Calculated properties

Li3Ho3ZrS8 [R-3m] | r2SCAN shifted to the HSE06 gap | refractive index at 589 nm (across c) 2.63 | refractive index at 589 nm (along c) 2.43
Tl2GeO3 [Cmc2_1] | r2SCAN+rVV10 shifted to the HSE06 gap | refractive index at 589 nm (along a) 2.40 | refractive index at 589 nm (along b) 2.37 | refractive index at 589 nm (along c) 2.41
BaBi2S4 [P-6] | r2SCAN+rVV10 shifted to the HSE06 gap | refractive index at 589 nm (across c) 3.38 | refractive index at 589 nm (along c) 3.81
Na4TmSc3Se8 [R-3m] | r2SCAN shifted to the HSE06 gap | refractive index at 589 nm (across c) 2.75 | refractive index at 589 nm (along c) 2.47
APP-II (NH4PO3) | r2SCAN+rVV10 shifted to the HSE06 gap | refractive index at 589 nm (along a) 1.53 | refractive index at 589 nm (along b) 1.57 | refractive index at 589 nm (along c) 1.55 [observed: NH4PO3 (monoclinic): refractive index 1.505 (single crystal, at 589 nm, greatest principal value), refractive index 1.49 (single crystal, at 589 nm, least principal value)]
SnB4S7 [Pmn2_1] | r2SCAN shifted to the HSE06 gap | refractive index at 589 nm (along a) 2.88 | refractive index at 589 nm (along b) 2.81 | refractive index at 589 nm (along c) 2.74
CdS6I2 [C2/m] | r2SCAN+rVV10 shifted to the HSE06 gap | refractive index at 589 nm (nearly perpendicular to the ab plane) 2.28 | refractive index at 589 nm (at 7° from a) 2.51 | refractive index at 589 nm (along b) 2.63
LiMnHfS4 [Imma] | r2SCAN shifted to the HSE06 gap | refractive index at 589 nm (along a) 2.57 | refractive index at 589 nm (along b) 2.54 | refractive index at 589 nm (along c) 1.99
NaZnSbS3 [P2_1/m] | r2SCAN+rVV10 shifted to the HSE06 gap | refractive index at 589 nm (at 8° from a) 2.26 | refractive index at 589 nm (nearly perpendicular to the ab plane) 2.72 | refractive index at 589 nm (along b) 2.78
BiPoBr [P3m1] | r2SCAN+rVV10 shifted to the HSE06 gap | refractive index at 589 nm (across c) 4.65 | refractive index at 589 nm (along c) 3.82
MnGa2Se2S2 [P1] | r2SCAN shifted to the HSE06 gap | refractive index at 589 nm (at 31° from c) 2.52 | refractive index at 589 nm (at 39° from b) 2.55 | refractive index at 589 nm (at 51° from b) 2.56
Li3Tl2I5 [C2/m] | r2SCAN+rVV10 shifted to the HSE06 gap | refractive index at 589 nm (at 20° from c) 2.23 | refractive index at 589 nm (along b) 2.25 | refractive index at 589 nm (at 48° from a) 2.26
Pr3NbO4Cl6 [P63/m] | r2SCAN shifted to the HSE06 gap | refractive index at 589 nm (across c) 2.00 | refractive index at 589 nm (along c) 2.06
W2MoTe6 [P-6m2] | r2SCAN+rVV10 shifted to the HSE06 gap | refractive index at 589 nm (across c) 4.85 | refractive index at 589 nm (along c) 3.68
NaPmTe2 [R-3m] | r2SCAN+rVV10 shifted to the HSE06 gap | refractive index at 589 nm (across c) 3.11 | refractive index at 589 nm (along c) 2.79
LiSrGdS3 [C2/m] | r2SCAN shifted to the HSE06 gap | refractive index at 589 nm (along c) 2.34 | refractive index at 589 nm (perpendicular to the bc plane) 2.39 | refractive index at 589 nm (along b) 2.41
CsRb2Np3O12 [R-3m] | r2SCAN shifted to the HSE06 gap with spin–orbit coupling | refractive index at 589 nm (across c) 2.25 | refractive index at 589 nm (along c) 1.99
Sm2(Se2O5)2(SeO3) [P2_1/c] | r2SCAN+rVV10 shifted to the HSE06 gap | refractive index at 589 nm (at 12° from a) 1.88 | refractive index at 589 nm (along b) 1.93 | refractive index at 589 nm (at 10° from c) 2.00
VTc2O8 [C2/m] | r2SCAN+rVV10 shifted to the HSE06 gap | refractive index at 589 nm (nearly perpendicular to the bc plane) 1.05 | refractive index at 589 nm (along b) 0.77 | refractive index at 589 nm (at 10° from c) 3.19
Zn3Co2Fe12O24 [Imm2] | r2SCAN+U shifted to the HSE06 gap | refractive index at 589 nm (along a) 2.91 | refractive index at 589 nm (along b) 3.39 | refractive index at 589 nm (along c) 2.66
CaEuCl4 [Cmmm] | r2SCAN+rVV10 shifted to the HSE06 gap | refractive index at 589 nm (along a) 1.66 | refractive index at 589 nm (along b) 1.65 | refractive index at 589 nm (along c) 1.71
Zn2MnTe3 [P3m1] | r2SCAN+rVV10 shifted to the HSE06 gap | refractive index at 589 nm (across c) 2.96 | refractive index at 589 nm (along c) 2.92
Cs5AsS4Br2 [Amm2] | r2SCAN+rVV10 shifted to the HSE06 gap | refractive index at 589 nm (along a) 1.84 | refractive index at 589 nm (along b) 1.82 | refractive index at 589 nm (along c) 1.82
MgMnO2 [R-3m] | r2SCAN+U shifted to the HSE06 gap | refractive index at 589 nm (across c) 1.91 | refractive index at 589 nm (along c) 1.93